DFT-HSE06 gives the (100) surface of γ-TeO2 (P212121) (4.3 Å film) an average nearest-neighbor distance ⟨dNN⟩ of 1.877 Å, a z_max − z_min of the slab's atomic positions of 2.683 Å and a shortest nearest-neighbor distance of 1.874 Å. PET-MAD-S 1.6 (machine-learned potential) predicts that Sr₂Sc₂Bi₂S (No. 139) has an elastic constant C44 of 20.51 GPa, a Voigt-Reuss-Hill Poisson ratio ν_VRH of 0.249, a polycrystalline longitudinal elastic wave velocity vl of 3.666 km s⁻¹, a polycrystalline transverse sound velocity of 2.119 km s⁻¹ and a θD^el of 226.7 K. SCAN+rVV10 gives Ag incorporated on the Mg sublattice in MgCdZn₂Se₄ (No. 121) (1 in 5) (remark: doubtful: it includes the strain energy of another functional's geometry) a substitutional energy of 3.5 eV. PBEsol+DMFT gives the (0001) surface of Fe6Co (R-3m) (5.7 Å film) a maximum dynamically screened moment of a d shell in the paramagnetic state of 2.619 μ_B and a max. instantaneous d moment of 2.813 μ_B. MACE-MPA-0 (machine-learned potential) predicts that Fe₂CuCo₂Pt₄ (No. 12) has a V/N of 14 A^3/atom. SOGGA gives a neutral N interstitial in Au5Cu3Sn8 (P3m1) (48-atom cell, from the pure elements) (remark: doubtful: it includes the strain energy of another functional's geometry) an E_f of 1.9 eV. DFT-PBEsol gives the (101̄0) ScPt₃Al₂ surface (No. 194) (3.7 Å film) a work function Φ of 4.5 eV. DFT (LDA) gives the (110) RhAuCu₂ surface (No. 123) (5.8 Å film) a density of electronic states g(E) within roughly 0.2 eV on either side of the Fermi level of 1.206 states/eV per atom. r2SCAN+D3(BJ) gives Sr incorporated on the La sublattice in La₂SnI₂ (No. 166) (1 in 14) a length of lattice vector a of 4.613 Å, a unit-cell edge length c of 32.88 Å, a mean dopant–neighbour distance over the 6 closest atoms of 3.345 Å and a ΔV_atom/V_atom of 0.094 %. DFT-r2SCAN predicts that a neutral Cl-on-Br antisite in a sheet of ZrBrCl (36-atom cell) has a theoretical maximum gap around the Fermi energy of 1.153 eV and a theoretical E_LUMO − E_HOMO of 1.153 eV. DFT-PBEsol predicts that Ni substituting for Al (site 1 of 3) in MnAl6 (Cmcm) (1 in 24) has a substitutional energy of -0.3 eV. r2SCAN+rVV10 gives Co2Pt3Ni4 (C2/m) (remark: doubtful: it includes the strain energy of another functional's geometry) a ΔEf of -0.1 eV per atom.